Calculated properties

The reaction Ru(cymene)(chd) → Ru(cymene)* + chd* (Ru(cymene)(chd) = (1,3-cyclohexadiene)(p-cymene)ruthenium) at a full inhibitor layer of acetic acid (bound by AcOH → C2H3O2* + ½ H2; 7.6 per nm²), less one molecule per cell, on clean Ru(0001) surface (1.57 nm² cell, gas at 10 Pa) was studied in transition-state theory on rev-vdW-DF2//r2SCAN+rVV10 (remark: not checked against measurements; a surface atom is drawn up, over an unknown barrier; from a constrained structure, not a true saddle; its electronic state is in doubt; the final products' energy is unknown; with estimated vibrations), where its log10 of the net turnover frequency in s⁻¹ at 150 °C, neglecting competing reactions equals -85.5, its log10 of the net turnover frequency in s⁻¹ at 250 °C, neglecting competing reactions equals -69.7 and its log10 of the net turnover frequency in s⁻¹ at 350 °C, neglecting competing reactions equals -58.9. The reaction Mo(CO)6 → MoC6O6(NH2)* (in which the surface's Si-N bond parts, with what it took from the surface in brackets) at a full inhibitor layer of benzenethiol (bound by PhSH + NH2* → C6H5S* + NH3; 3.4 per nm²) on a-Si3N4 slab terminated by NH2 (4.3 nm⁻²) and NH (4.3 nm⁻²) (1.16 nm² cell, gas at 10 Pa) was studied in transition-state theory on HSE06-D3(BJ)//r2SCAN+rVV10 (remark: not checked against measurements; its edge-sharing tetrahedra may be unusually reactive; one patch of a glass that a learned potential made; the slab has a lower form; with estimated vibrations), where its log10 of the net turnover frequency in s⁻¹ at 150 °C, neglecting competing reactions equals -30.8, its log10 of the net turnover frequency in s⁻¹ at 250 °C, neglecting competing reactions equals -25.0 and its log10 of the net turnover frequency in s⁻¹ at 350 °C, neglecting competing reactions equals -21.0. The reaction Ru(PhEt)(Et-chd) → Ru(PhEt)* + Et-chd* (Ru(PhEt)(Et-chd) = (1-ethyl-1,4-cyclohexadiene)(ethylbenzene)ruthenium) at a full inhibitor layer of acetic acid (bound by AcOH → C2H3O2* + ½ H2; 5.6 per nm²), less one molecule per cell, on pristine (100) surface of TiN (1.78 nm² cell, gas at 10 Pa) was studied in transition-state theory on r2SCAN+rVV10 (remark: not checked against measurements; a by-product's leaving isn't counted; a spectator ligand has slipped on or left its metal; from a constrained structure, not a true saddle; with estimated vibrations), where its log10 of the net turnover frequency in s⁻¹ at 150 °C, neglecting competing reactions equals -26.3, its log10 of the net turnover frequency in s⁻¹ at 250 °C, neglecting competing reactions equals -21.5 and its log10 of the net turnover frequency in s⁻¹ at 350 °C, neglecting competing reactions equals -18.2. The reaction [C2H5S]* + HfCl4 → Cl* + [C2H5S]HfCl3* at a full inhibitor layer of diethyl sulfide (bound by Et2S → C2H5S* + C2H5*; 2.7 per nm²) on clean W(110) surface (1.48 nm² cell, gas at 10 Pa) was studied in transition-state theory on r2SCAN+rVV10 (remark: not checked against measurements; an unconfirmed saddle; the product can fall back, so it assumes a further step that takes 1 s; the separated products may be too high; with estimated vibrations), where its log10 of the net turnover frequency in s⁻¹ at 150 °C, neglecting competing reactions equals -6.8, its log10 of the net turnover frequency in s⁻¹ at 250 °C, neglecting competing reactions equals -8.2 and its log10 of the net turnover frequency in s⁻¹ at 350 °C, neglecting competing reactions equals -9.1. The reaction C3H7Cl2OSi* + H* → C3H8Cl2OSi at a full inhibitor layer of trichloro(propyl)silane (bound by Si(nPr)Cl3 + H* → SiC3H7Cl2* + HCl; 2.5 per nm²) on amorphous HfO2 surface with an OH density of 6.7 nm⁻² (1.19 nm² cell) was studied in transition-state theory on HSE06-D3(BJ)//r2SCAN+rVV10 (remark: r2SCAN+rVV10 missed its lab check on layers' densities and losses; one patch of a glass that a learned potential made; the loss may only thin the layer), where its log10 of the net turnover frequency in s⁻¹ at 150 °C, neglecting competing reactions equals -11.9, its log10 of the net turnover frequency in s⁻¹ at 250 °C, neglecting competing reactions equals -6.0, its log10 of the net turnover frequency in s⁻¹ at 350 °C, neglecting competing reactions equals -2.0 and its log10 of the net turnover frequency in s⁻¹ at 450 °C, neglecting competing reactions equals 0.8. Within transition-state theory on rev-vdW-DF2//r2SCAN+rVV10, the reaction [C6H6N]* + RuCp2 → C5H5* + [C6H6N]Ru(C5H5) (RuCp2 = bis(cyclopentadienyl)ruthenium) at a full inhibitor layer of aniline (bound by aniline → C6H6N* + ½ H2; 5.4 per nm²) on clean Cu(111) surface (1.48 nm² cell, gas at 10 Pa) (remark: not checked against measurements; a higher saddle may lie on the way; a surface atom is drawn up, over an unknown barrier; an inhibitor lifts off the surface, over an unknown barrier; from a constrained structure, not a true saddle; includes a rearrangement of the surface; the products lie above the transition state; the top may be a constrained point on the way into the layer; with estimated vibrations) is found to have a log10 of the net turnover frequency in s⁻¹ at 150 °C, neglecting competing reactions of -35.2, a log10 of the net turnover frequency in s⁻¹ at 250 °C, neglecting competing reactions of -28.4 and a log10 of the net turnover frequency in s⁻¹ at 350 °C, neglecting competing reactions of -23.8. The reaction O-H* + Ru(dmbd)(CO)3 → O-Ru(CO)3(dmbd·H)* (Ru(dmbd)(CO)3 = tricarbonyl(2,3-dimethylbutadiene)ruthenium) at a full inhibitor layer of acetic acid (bound by AcOH + OH* → C2H3O2* + H2O; 3.4 per nm²), less one molecule per cell, on amorphous SiO2 surface with an OH density of 4.1 nm⁻² (1.45 nm² cell, gas at 10 Pa) was studied in transition-state theory on optB88-vdW//r2SCAN+rVV10 (remark: not checked against measurements; one patch of a glass that a learned potential made; the product can fall back, so it assumes a further step that takes 1 s; the slab has a lower form; with estimated vibrations), where its log10 of the net turnover frequency in s⁻¹ at 150 °C, neglecting competing reactions equals -6.6, its log10 of the net turnover frequency in s⁻¹ at 250 °C, neglecting competing reactions equals -8.1 and its log10 of the net turnover frequency in s⁻¹ at 350 °C, neglecting competing reactions equals -9.2. The reaction OH* + MeSH → SMe* + H2O (MeSH = methanethiol) on amorphous Al2O3 surface with an OH density of 7.2 nm⁻² (1.11 nm² cell, gas at 10 Pa) was studied in transition-state theory on rev-vdW-DF2//r2SCAN+rVV10 (remark: this method missed its lab check on sticking probabilities; no saddle was found; one patch of a glass that a learned potential made; the product isn't quite the equation's; the slab has a lower form), where its log10 of the net turnover frequency in s⁻¹ at 150 °C, neglecting competing reactions equals -6.7, its log10 of the net turnover frequency in s⁻¹ at 250 °C, neglecting competing reactions equals -5.3, its log10 of the net turnover frequency in s⁻¹ at 350 °C, neglecting competing reactions equals -4.2 and its log10 of the net turnover frequency in s⁻¹ at 450 °C, neglecting competing reactions equals -3.5. The reaction Mo(PhEt)2 → Mo(PhEt)* + PhEt* (Mo(PhEt)2 = bis(ethylbenzene)molybdenum) at a full inhibitor layer of bis(dimethylamino)dimethylsilane (bound by SiMe2(NMe2)2 → SiC6H17N2* + ½ H2; 2.0 per nm²) on clean Mo(110) surface (1.54 nm² cell, gas at 10 Pa) was studied in transition-state theory on r2SCAN+rVV10 (remark: not checked against measurements; a by-product's leaving isn't counted; a higher saddle may lie on the way; a structure isn't fully relaxed; from a constrained structure, not a true saddle; the inhibitors move aside, over an unknown barrier; with estimated vibrations), where its log10 of the net turnover frequency in s⁻¹ at 150 °C, neglecting competing reactions equals -34.6, its log10 of the net turnover frequency in s⁻¹ at 250 °C, neglecting competing reactions equals -28.2 and its log10 of the net turnover frequency in s⁻¹ at 350 °C, neglecting competing reactions equals -23.8. The reaction O-H* + HfCpCl3 → O-Hf(C5H5)Cl2* + HCl (HfCpCl3 = trichloro(cyclopentadienyl)hafnium) on amorphous MoO3 with 4.1 OH/nm² (model of the native oxide on Mo) (1.46 nm² cell, gas at 10 Pa) was studied in transition-state theory on optB88-vdW//r2SCAN+rVV10 (remark: r2SCAN+rVV10 missed its lab check on sticking probabilities; one patch of a glass that a learned potential made), where its log10 of the net turnover frequency in s⁻¹ at 150 °C, neglecting competing reactions equals 2.8, its log10 of the net turnover frequency in s⁻¹ at 250 °C, neglecting competing reactions equals 2.5, its log10 of the net turnover frequency in s⁻¹ at 350 °C, neglecting competing reactions equals 2.3 and its log10 of the net turnover frequency in s⁻¹ at 450 °C, neglecting competing reactions equals 2.0. Within transition-state theory on optB88-vdW//r2SCAN+rVV10, the reaction Si-H* + HfI4 → Si-HfI3* + HI on Si(100)-(2×1):H with one H per dimer atom (1.18 nm² cell, gas at 10 Pa) (remark: r2SCAN+rVV10 missed its lab check on sticking probabilities; with estimated vibrations) is found to have a log10 of the net turnover frequency in s⁻¹ at 150 °C, neglecting competing reactions of -14.8, a log10 of the net turnover frequency in s⁻¹ at 250 °C, neglecting competing reactions of -12.3, a log10 of the net turnover frequency in s⁻¹ at 350 °C, neglecting competing reactions of -10.6 and a log10 of the net turnover frequency in s⁻¹ at 450 °C, neglecting competing reactions of -9.3.